Simulation summary

## WTe2, atomically thin sheet, two layers, parallel, Te over a hollow
HSE06 results
remark: doubtful
valence band maximum below the vacuum level: 4.98 eV